Simulation summary

With DFT-LDA, we obtain for Mg2SO in Cmmm a static dielectric constant κ of 6.7.